Calculated properties

We ran ωB97M-V//ωB97X-D3(BJ) on gaseous ZrMe2 (name: dimethylzirconium) (remark: a ground state's spin is unsure) and found that its Zr 4d contribution to the orbital from which the electron is removed in vertical ionisation is 92 %, its fraction of the orbital vacated by vertical ionization not spanned by the occupied free-atom shells is 6 % and its r.m.s. radius of the orbital that loses an electron on vertical ionisation is 1.4 Å. We ran HSE06 on a defect pair of Si-site Zr and a Si monovacancy (Zr_Si–V_Si) in alpha-quartz SiO2 [P3_221] (charge -1, spin 1/2, about C1 symmetry, nucleus: Si with 4 O at 1.59 to 1.71 Å, 2.43 Å from the atom with the most spin) and found that its net spin within the atom's Voronoi cell is 0.004 electrons, its s contribution to the site's PAW-sphere spin magnetisation is -0.001 electrons, its PAW-sphere p spin population of the atom is -0.001 electrons and its atomic d spin population ρ_d (PAW sphere) is 0.002 electrons. We ran r²SCAN on a Ga atom (neighbours O at 1.79, 1.86, 1.86 and 1.89 Å; nearest metal Ga at 3.10 Å; 3.91 Å from the defect) at an O vacancy (charge +1; the missing O was bonded to 3 Ga; nearest metals Ga at 1.6 Å, Ga at 1.9 Å, Ga at 2.2 Å, In at 3.2 Å and Ga at 3.7 Å) in amorphous oxide of In and Ga in the atomic ratio 1:2 (remark: not checked against measurements; a learned potential made the glass; this method's Ga and In couplings were 30 to 70% too small in two measured radicals; the isotropic part lacks core polarization; this form is never the stable one in HSE06) and found that its Ga-69 isotropic HFCC is 82.6 MHz, its smallest-magnitude principal component of the ⁶⁹Ga HFC tensor is 79.5 MHz, its intermediate-magnitude principal value of the ⁶⁹Ga hyperfine tensor is 79.8 MHz and its ⁶⁹Ga hyperfine principal value (largest in magnitude) is 88.5 MHz. We ran r2SCAN+rVV10 on the etch step Cl2(g) → Cl (on 1 O) + Cl (on 1 Sn) (Cl2 breaking its Cl-Cl bond) on bare (110)-oriented rutile SnO2 surface (supercell cross-section 1.29 nm²) (remark: not checked against measurements; sensitive to the slab's thickness) and found that its energy change on adsorption of the intact reactant (negative if bound) is -0.88 eV and its product energy minus the sum of the isolated reactant energies is -1.45 eV.